Calculated properties

Na6WO6 in R-3; r2SCAN; valence-band hole effective mass within the ab plane: 15 m_0; mh* along c: 22 m_0
InPd2Ti2Sb in I-42d, tetragonal; r2SCAN; valence-band hole effective mass within the ab plane: 1.4 m_0; mh* along c: 1.5 m_0
V2MgO4 in P-1, triclinic; r²SCAN+U; effective mass of holes in a direction inclined at 11° to [1−10]: 1.8 m_0; hole effective mass at 16 degrees from the direction perpendicular to the ab plane: 12 m_0; effective mass of holes in a direction inclined at 29° to [11−1]: 31 m_0
K2CoPt2S4 in C2/m; r2SCAN; effective mass of holes in a direction inclined at 5° to [10−1]: 3.1 m_0; effective mass of holes in a direction inclined at 4° to [101]: 3.9 m_0
AcLaS4 in Cm, monoclinic; r²SCAN+rVV10; b-axis hole effective mass: 0.59 m_0; effective mass of holes in a direction inclined at 16° to [101]: 0.69 m_0; effective mass of holes in a direction inclined at 19° to [10−1]: 1.4 m_0
TaGaBa4O8 in Cmmm, orthorhombic; r2SCAN; mh* along c: 1.6 m_0; hole effective mass along the a axis: 1.7 m_0; b-axis hole effective mass: 11 m_0
Rb2SiOS2 in C2/m, monoclinic; r²SCAN+rVV10; m* of holes at 11° from the a-axis: 5.1 m_0; b-axis hole effective mass: 9.6 m_0; hole effective mass at 11 degrees from the direction perpendicular to the ab plane: 11 m_0
NpInY2O8 in Cmmm, orthorhombic; r2SCAN; hole effective mass along the a axis: 1.2 m_0; mh* along c: 3.4 m_0; b-axis hole effective mass: 15 m_0
CrTiO3 in P1; r²SCAN+U; m* of holes at 2° from the a-axis: 5.0 m_0; hole effective mass at 18 degrees from the direction perpendicular to the ab plane: 10 m_0
VScZnO4 in C2/m, monoclinic; r²SCAN+U; effective mass of holes in a direction inclined at 22° to [101]: 4.0 m_0; effective mass of holes in a direction inclined at 13° to [10−1]: 9.9 m_0; b-axis hole effective mass: 12 m_0
gamma-MnS in P63mc; r2SCAN; valence-band hole effective mass within the ab plane: 3.8 m_0; mh* along c: 4.0 m_0
Fe2CaO4 in Cmcm, orthorhombic; r²SCAN+U; mh* along c: 2.0 m_0; hole effective mass along the a axis: 2.1 m_0; b-axis hole effective mass: 4.9 m_0
Rb4OICl in Cmcm; r²SCAN+rVV10; hole effective mass along the a axis: 0.95 m_0; mh* along c: 1.0 m_0
BiAgKCl5 in C2/c, monoclinic; r²SCAN+rVV10; hole effective mass at 12° from the normal to the bc plane: 1.9 m_0; b-axis hole effective mass: 6.0 m_0; m* of holes at 12° from the c-axis: 16 m_0
Ti4InCuSe8 in R3m, rhombohedral; r2SCAN; valence-band hole effective mass within the ab plane: 6.6 m_0; mh* along c: 15 m_0
FeSb4 in C2221, orthorhombic; r2SCAN; hole effective mass along the a axis: 1.3 m_0; mh* along c: 2.2 m_0; b-axis hole effective mass: 5.9 m_0
TmTlLiCl5 in C2/c, monoclinic; r²SCAN+rVV10; hole effective mass at 18° from the normal to the bc plane: 0.60 m_0; b-axis hole effective mass: 2.0 m_0; m* of holes at 18° from the c-axis: 7.8 m_0
BaTeO4 in I41/a, tetragonal; r2SCAN; valence-band hole effective mass within the ab plane: 11 m_0; mh* along c: 13 m_0
AgSbTeO6 in P-31c, trigonal; r2SCAN; valence-band hole effective mass within the ab plane: 2.2 m_0; mh* along c: 1.4 m_0
ZnO in Pnma, orthorhombic; r2SCAN; b-axis hole effective mass: 0.87 m_0; hole effective mass along the a axis: 1.2 m_0; mh* along c: 4.7 m_0; vs measured: ZnO (P63mc): hole mass = 0.59 m_e (in the basal plane, polaron mass); ZnO (wurtzite, P63mc): hole mass = 0.59 m_e (along c, B valence band)
C15H17Cl2NO2 in P-1, triclinic; r²SCAN+rVV10; b-axis hole effective mass: 2.7 m_0
CuSm3GeS7 in P63, hexagonal; r2SCAN; valence-band hole effective mass within the ab plane: 1.0 m_0; mh* along c: 4.5 m_0
C18H14AuCl2PS in P-1, triclinic; r²SCAN+rVV10; hole mass mh at 18° off the b-axis: 10 m_0; effective mass of holes in a direction inclined at 11° to [1−1−1]: 18 m_0
Au2GdO4 in C2/c, monoclinic; r2SCAN; m* of holes at 4° from the c-axis: 5.9 m_0; b-axis hole effective mass: 14 m_0; hole effective mass at 4° from the normal to the bc plane: 19 m_0
Zn3Na2Cl8 in R-3m, rhombohedral; r2SCAN; valence-band hole effective mass within the ab plane: 1.7 m_0; mh* along c: 14 m_0
BaGeTe3 in C2/m, monoclinic; r²SCAN+rVV10; effective mass of holes in a direction inclined at 11° to [10−1]: 0.24 m_0; b-axis hole effective mass: 0.84 m_0; effective mass of holes in a direction inclined at 33° to [101]: 2.6 m_0
Fr3HSe2O8 in Cm, monoclinic; r2SCAN; b-axis hole effective mass: 23 m_0
La3GaSe6 in Cmc21; r²SCAN+rVV10; mh* along c: 0.65 m_0; hole effective mass along the a axis: 3.9 m_0; b-axis hole effective mass: 6.4 m_0
Yb2Te4SO14 in P-1; r2SCAN; effective mass of holes in a direction inclined at 22° to [1−11]: 5.8 m_0; effective mass of holes in a direction inclined at 13° to [110]: 10 m_0; hole effective mass at 22 degrees from the direction perpendicular to the ab plane: 18 m_0
PaPdLiTe3 in P21/m, monoclinic; r²SCAN+rVV10; hole effective mass at 3° from the normal to the bc plane: 0.21 m_0; m* of holes at 3° from the c-axis: 2.5 m_0; b-axis hole effective mass: 2.6 m_0
TlCuMn2Cl8 in P-3; r²SCAN+U+rVV10; valence-band hole effective mass within the ab plane: 2.3 m_0; mh* along c: 6.9 m_0
Sn2P2S6 in P21/c; r2SCAN; hole effective mass at 18 degrees from the direction perpendicular to the ab plane: 0.52 m_0; b-axis hole effective mass: 0.92 m_0; m* of holes at 18° from the a-axis: 3.2 m_0